DFT results

When a surface Hf atom (bonded to 6 O, and to F of the adsorbate; 3.3 Å below the adsorbate-free surface's top heavy atom; one of 2 alike) beside reacted F2 (split into 2 × F (on Hf)) on a-HfO2 (6.7 OH/nm²) (adsorbed at an areal density of 0.84/nm²) is calculated with HSE06 ΔSCF on r²SCAN+rVV10 geometries (remark: its lab check passed, but had no case like this; one small patch, and a learned potential made the glass; its calibration, in a metal, may not carry over; other products may be lower; less sure for a transition metal in a compound), the E_B(Hf 4f7/2) (adsorbate-free surface E_vac = 0, calibrated to one experimental line) is 20.85 eV.